DFT results

formula, system, method, remark, result
NH2 adsorbed on the Ir(111) surface with 1.9 preadsorbed Cp ligands per nm², 1.61 nm² of surface per periodic cell, rev-vdW-DF2, the layer rearranges into a lower form than its reference, "total net Bader charge summed over the adsorbate atoms -0.25 e; work function change upon adsorption, ΔΦ -0.22 eV; largest harmonic frequency of the adsorbed species 3415 cm-1"
CH3CH2CH2CH2 surface species on a Ni2Al3(10-11) slab with aluminum termination, -, rev-vdW-DF2, -, total net Bader charge summed over the adsorbate atoms -0.78 e; work function shift on adsorption at 1 adsorbate per 1.21 nm² -0.13 eV; largest harmonic frequency of the adsorbed species 3003 cm-1
adsorbed CH3CH2I on the rhodium (111) surface already bearing 1.9 methylcyclopentadienyl groups per square nanometer, 1.57 nm² of surface per periodic cell, rev-vdW-DF2, -, "total net Bader charge summed over the adsorbate atoms 0.13 e; work function change upon adsorption, ΔΦ -0.23 eV; largest harmonic frequency of the adsorbed species 3034 cm-1"
"ZrF2 adsorbate on D0₂₃-type ZrAl3(110), Al termination", -, rev-vdW-DF2, -, total net Bader charge summed over the adsorbate atoms 0.00 e; work function shift on adsorption at 1 adsorbate per 1.47 nm² 0.26 eV; largest harmonic frequency of the adsorbed species 606 cm-1